Computed values

## O vacancy near the interface of SiO₂ on polar Al₀.₂₅Ga₀.₇₅N surfaces, d = 1.0 Å into a-SiO₂ from the metal-polar (0001) Al₀.₂₅Ga₀.₇₅N interface (#1), site coordinated by 1 Al and 1 Si
TASK results
remark: one site in one model; a metastable level in HSE06; includes a wider rearrangement of the stack; the same calculation in HSE06 missed its lab check
Et − Ev (+2/+1), Al₀.₂₅Ga₀.₇₅N: 2.21 eV

## CdSe (F-43m), in tension along [100], other stresses relaxed
RPBE results
Cauchy stress at 15% tensile strain: 4.99 GPa
Cauchy stress at 17.5% tensile strain: 6.00 GPa
Cauchy stress at 20% tensile strain: 7.03 GPa
Cauchy stress at 22.5% tensile strain: 8.07 GPa
Cauchy stress at 25% tensile strain: 9.06 GPa

## hydroxyl-terminated α-Al₂O₃(0001) (15.3 μ-OH/nm²), band of the O-H stretch of hydrogen-bonded OH bonded to two Al (the higher in wavenumber of 2 such; one mode per cell) at the reacting site before the step O-SiMe3* + TiCl4 → O-TiCl3* + SiMe3Cl (earlier: SiMe3(NMe2) binds at O-H and loses NMe2 as HNMe2), 1.4 nm² supercell
DFT (PBEsol) results
remark: not checked against measurements; rough, from few k-points
in-plane IR intensity per cell (x + y): 81 km/mol

## near-interface Si dangling bond with three Si back-bonds at HfO₂/Si(001), 0.7 Å into the Si from interface 2, the lower (001) face of Si against HfO2, total charge 0, reaction: Si• + HF → Si-F + H
RPBE results
remark: one path at one site in one model; the released atom ends up bonded, not free; more than one step, with one saddle converged; the reactants have a lower arrangement; a carrier stays in the bands, so the reacting atoms have another charge; not checked against measurements
forward reaction barrier: 0.14 eV

## amorphous In-Zn-O with In:Zn = 1:5, O atom (bonded to 1 In and 2 Zn; to 1 In and 3 Zn without the defect; 3.52 Å from the defect) at an O vacancy (charge +2; the missing O was bonded to 1 In and 3 Zn; nearest metals Zn at 2.2 Å, In at 2.3 Å, Zn at 2.3 Å, Zn at 2.5 Å and Zn at 3.3 Å)
r2SCAN meta-GGA results
remark: such values missed their lab check; a learned potential made the glass
¹⁷O quadrupolar coupling constant C_Q: -5.64 MHz
quadrupolar asymmetry: 0.55

## α-cristobalite SiO₂(101) surface with 4.9 Si-CH₃ groups per nm², etch step (*O)3Si(CH3) + HF(g) + H2O(g) → (*O)3SiF + CH4(g) + H2O(g) (HF replacing CH3, with H2O as the proton's relay), 1.63 nm² supercell
rev-vdW-DF2//r2SCAN+rVV10 results
remark: r2SCAN+rVV10 missed its lab check on barriers
activation energy from the adsorbed state: 1.99 eV
relative TS energy (separated reactants = 0): 1.12 eV
reverse activation energy relative to the adsorbed products: 3.02 eV

## aqueous cleavage of the Si-H bond of Si(OH)-H on an edge of a ten-atom cage cut from silicon and capped with H, as on a (100) face (a cluster model of silicon) by acid hydrolysis with H3O⁺, 3 additional explicit water molecules, 1 M etchant, direct pathway without adduct formation
ωB97M-V/SMD//B3LYP-D4 results
remark: this method missed its lab check; the change with temperature is unreliable; probably too high, as the hydronium must stay beside the bond
Δ‡G at 80 °C (greatest increase from the reactants or any preceding local minimum): 127.9 kJ/mol
common logarithm of the transition-state theory (TST) rate per bond per second in 1 molar etchant at 80 °C: -6.0
Δ‡G at 160 °C (greatest increase from the reactants or any preceding local minimum): 142.7 kJ/mol
common logarithm of the transition-state theory (TST) rate per bond per second in 1 molar etchant at 160 °C: -4.3

## Se-doped InGaZnO₄ (R3m, 11.1% of Ga sites substituted, 1.4×10²¹ cm⁻³), layered Ga/Zn ordering, periodically repeated neutral impurities of Cs symmetry, r2SCAN lattice of the pure host crystal, spin-orbit coupling not included
HSE06 on r2SCAN geometries results
remark: not checked against measurements; another form is close in energy, and other methods may prefer it
mean energy of the majority-spin Se p level in the conduction band (above the valence band edge): 5.64 eV
bottom of the majority-spin Se p level in the conduction band (above the valence band edge): 5.57 eV
top of the majority-spin Se p level in the conduction band (above the valence band edge): 5.67 eV
filling of the majority-spin Se p level in the conduction band: 0.0 %
share on Se of the majority-spin Se p level in the conduction band: 40 %

## a-GeSe, reaction Ge-Se + CH3OH → Ge-OCH3 + H-Se of one molecule with one Ge-Se bond, at one 2.41 Å bond picked for a low transition state and for a low product, with the attacked Ge bonded to 1 Se and 3 Ge, and the leaving Se to 2 Ge at an angle of 113° to the bond
r2SCAN+rVV10 results
remark: a learned potential made the glass
ΔZPE of the pre-reaction complex (vs. free molecule + bare glass): 0.04 eV

## HI on Co/Si-terminated CoSi(100) with 6.0 preadsorbed I atoms/nm², 1.17 nm² surface supercell
RPBE//rev-vdW-DF2 results
remark: the same calculation in rev-vdW-DF2 missed its lab check on clean surfaces
adsorption energy, with more negative values meaning stronger binding: 0.10 eV

## SiMe3(NHSiMe3) adsorbed on aminated monoclinic HfO2(001), with 3.8 bridging NH2 and 3.8 bridging OH per nm², adsorbed without dissociation, 0.95/nm²
r2SCAN+rVV10 results
remark: the surface is metastable, as it has a lower form
surface deformation energy: 0.02 eV
ΔE_def of the adsorbate: 0.05 eV
E_int between the deformed adsorbate and surface: -1.01 eV
nonlocal dispersion component of E_ads: -0.61 eV

## beta-gallium oxide, complex formed by an indium substitutional on gallium and a magnesium substitutional on gallium (In_Ga–Mg_Ga), charge +1, spin 1, on the Ga site with 6 O at a mean 2.00 Å and the Ga site with 6 O at a mean 2.00 Å, about C1 symmetry, nucleus: Ga with 4 O at 1.81 to 1.92 Å, 1.92 Å from the atom with the most spin
DD-PBE0 on HSE06 geometries results
remark: the isotropic part lacks core polarization
⁶⁹Ga isotropic hyperfine coupling: -38.7 MHz
anisotropic part (A∥ − a_iso)/2 of the ⁶⁹Ga hyperfine interaction: 1.06 MHz

## a shorted capacitor of polar (Pca21) Hf0.5Zr0.5O2 (111) between Ru(0001) electrodes, 6 cation planes thick, ordered alloy, hcp Ru strained to fit the film, abrupt single-domain model, polarization counted from cubic fluorite, with Ta in place of the metal of the electrode's first plane at its top interface
TASK on r2SCAN+rVV10 geometries results
remark: not checked against measurements; an electrode reconstructed; such voltages were far off in lab checks, mostly with the wrong sign
V_built-in (top-electrode minus bottom-electrode electron barrier, zero electric displacement): -0.69 V

## reaction AlH(Me-amd)* → AlH* + Me-amd* on Al-terminated Ni2Al3(10-11), Me-amd: N,N'-dimethylacetamidinate
harmonic transition-state theory on r2SCAN+rVV10//rev-vdW-DF2 results
remark: the same calculation in rev-vdW-DF2 missed its lab check on barriers
log10 k_fwd (s⁻¹) at 200 °C: 5.3
log10 k_fwd (s⁻¹) at 300 °C: 6.9
log10 k_fwd (s⁻¹) at 400 °C: 8.0
log10 of the site-normalized backward rate constant in s⁻¹ at unit coverages, 300 °C: 4.1

## amorphous In-Ga-O with In:Ga = 2:1, In atom (bonded to 6 O; 3.22 Å from the defect) at an O vacancy (charge 0; the missing O was bonded to 2 In and 1 Ga; nearest metals Ga at 1.7 Å, In at 1.9 Å, In at 2.4 Å, In at 3.0 Å and Ga at 3.1 Å)
HSE06 on r2SCAN geometries results
remark: such values missed their lab check, which had only other elements; a learned potential made the glass; the sign means little, as η is near 1
¹¹⁵In quadrupolar coupling constant C_Q: -244 MHz

## I-substituted H:Si(100)-(2×1) (1.7 I/nm² replacing H, originally one H per dimer atom), recoil ejection of I from the surface, 4.348 eV primary knock-on atom I in the topmost position, 1 I–Si bond to the slab, directed along the normal toward vacuum, 1.18 nm² cell, 0 K, one simulation
r2SCAN molecular dynamics results
iodine height increase Δh at 20.59 fs: 0.51 Å
iodine height increase Δh at 42.59 fs: 1.00 Å
iodine height increase Δh at 71.19 fs: 1.53 Å
iodine height increase Δh at 104.19 fs: 2.01 Å
iodine height increase Δh at 150.39 fs: 2.52 Å